* PdSeS (P212121): r²SCAN and r²SCAN+rVV10 ε_inf 13.3, ionic part of the relative permittivity 0.77, optical index n 3.65, birefringence 1.241, optical reflectivity at photon energies below E_g 0.325, electronic polarizability 11.8 Å³ per formula unit
* barium zinc fluoride (Ba2Zn3F10) (C2/m): r²SCAN (remark: has imaginary modes) ε_inf 2.46, optical index n 1.57, birefringence 0.012, optical reflectivity at photon energies below E_g 0.049, electronic polarizability 16.0 Å³ per formula unit, max. polar LO freq. 505 cm^-1
* indium chromium tin fluoride (InCrSnF6) (P3m1): r²SCAN+U+rVV10 and HSE06 ε_inf 3.27, optical index n 1.81, birefringence 0.082, optical reflectivity at photon energies below E_g 0.083, electronic polarizability 14.3 Å³ per formula unit, max. polar LO freq. 591 cm^-1
* C24H20BNa (I-42m): HSE ε_inf 2.74, optical index n 1.66, birefringence 0.061, optical reflectivity at photon energies below E_g 0.061, electronic polarizability 40.1 Å³ per formula unit
* barium yttrium copper selenide (BaYCuSe3) (Cmcm): HSE ε_inf 6.37, optical index n 2.52, birefringence 0.135, optical reflectivity at photon energies below E_g 0.187, electronic polarizability 23.4 Å³ per formula unit
* barium strontium zirconium oxide (Ba2SrZr2O7) (I4/mmm): HSE ε_inf 3.94, optical index n 1.99, birefringence 0.015, optical reflectivity at photon energies below E_g 0.109, electronic polarizability 22.4 Å³ per formula unit
* RbP4N7 (Pnma): r²SCAN ε_inf 3.92, ionic part of the relative permittivity 4.24, optical index n 1.98, birefringence 0.019, optical reflectivity at photon energies below E_g 0.108, electronic polarizability 16.9 Å³ per formula unit
* SrPS4 (P-1): r²SCAN and r²SCAN+rVV10 ε_inf 4.56, ionic part of the relative permittivity 3.48, optical index n 2.13, birefringence 0.191, optical reflectivity at photon energies below E_g 0.131, electronic polarizability 19.3 Å³ per formula unit